Simulation summary

LiCu [Pm-3m]; r2SCAN, from the optical spectrum; Drude plasma frequency 7.94 eV
AlHf$_4$Se$_4$S$_4$ [F-43m]; r2SCAN+rVV10, from the optical spectrum; Drude plasma frequency 1.84 eV
Nb$_2$WO$_6$ [P4$_2$/mnm]; r2SCAN, from the optical spectrum; Drude plasma frequency 3.94 eV
Hf2Mn3Ir [R-3m]; r2SCAN, from the optical spectrum; Drude plasma frequency 2.00 eV
La$_4$BiTe$_3$ [Pm-3m]; r2SCAN, from the optical spectrum; Drude plasma frequency 4.12 eV
PbTe$_3$ [P4/mmm]; r2SCAN+rVV10, from the optical spectrum; Drude plasma frequency 7.55 eV
SrCaNb$_2$O$_6$ [Pmn2$_1$]; r2SCAN, from the optical spectrum; Drude plasma frequency 4.23 eV
VRuRh$_6$Ir [Cmmm]; r2SCAN, from the optical spectrum; Drude plasma frequency 5.60 eV
Co$_3$GeSi$_5$ [P4/nmm]; r2SCAN, from the optical spectrum; Drude plasma frequency 5.73 eV
rhombohedral HfSc₂NaO₂N₂ [R-3m]; r2SCAN+rVV10, from the optical spectrum; Drude plasma frequency 3.79 eV
Ta$_3$H$_2$ [Cccm]; r2SCAN+rVV10, from the optical spectrum; Drude plasma frequency 5.09 eV
LaAl$_3$Si$_4$ [P-4m2]; r2SCAN, from the optical spectrum; Drude plasma frequency 4.16 eV
Mg$_2$PdAgGeSb [Pmm2]; r2SCAN+rVV10, from the optical spectrum; Drude plasma frequency 5.44 eV
Al$_{20}$Si$_4$P$_{15}$ [Pmma], wavelength: 555, thickness: 200; PBEsol, from the optical spectrum; Drude plasma frequency 2.40 eV
MgTi$_2$N$_3$ [Immm]; r2SCAN, from the optical spectrum; Drude plasma frequency 4.56 eV
Ca$_2$YC$_6$ [C2/m]; r2SCAN, from the optical spectrum; Drude plasma frequency 2.89 eV
Mg$_2$PdCuSnSb [R3m]; r2SCAN+rVV10, from the optical spectrum; Drude plasma frequency 6.48 eV
Ca$_4$YO$_5$ [I4/m]; r2SCAN, from the optical spectrum; Drude plasma frequency 3.67 eV
Zn$_2$GaAl$_3$ [Cmcm]; r2SCAN, from the optical spectrum; Drude plasma frequency 8.54 eV
CaNdO$_2$ [I4$_1$/amd]; r2SCAN, from the optical spectrum; Drude plasma frequency 5.17 eV
Na$_3$SnBi$_2$ [Pmma]; r2SCAN+rVV10, from the optical spectrum; Drude plasma frequency 7.02 eV
Cs$_3$Ge [P1], wavelength: 555, thickness: 200; r2SCAN, from the optical spectrum; Drude plasma frequency 1.58 eV
CsNdCuTe$_3$ [Cmc2$_1$]; r2SCAN, from the optical spectrum; Drude plasma frequency 1.56 eV
HgB$_4$N$_4$ [P-6m2]; r2SCAN, from the optical spectrum; Drude plasma frequency 3.39 eV
Ti$_5$Ge$_2$N$_8$ [R-3m]; r2SCAN, from the optical spectrum; Drude plasma frequency 3.90 eV
NaCa$_3$Nb$_4$O$_{12}$ [Pm]; r2SCAN, from the optical spectrum; Drude plasma frequency 3.86 eV
Na$_4$GaVO$_4$ [R-3m]; r2SCAN, from the optical spectrum; Drude plasma frequency 3.11 eV
CaTaN$_2$ [Fd-3m]; r2SCAN, from the optical spectrum; Drude plasma frequency 4.28 eV
Rb$_2$HfTe$_2$F [P-3m1]; r2SCAN+rVV10, from the optical spectrum; Drude plasma frequency 2.78 eV
NiAlSi [F-43m]; r2SCAN, from the optical spectrum; Drude plasma frequency 7.36 eV
RbNaMgSb [P4/nmm]; r2SCAN, from the optical spectrum; Drude plasma frequency 2.35 eV
KSrLa$_3$Te$_{10}$ [I4mm]; r2SCAN, from the optical spectrum; Drude plasma frequency 4.78 eV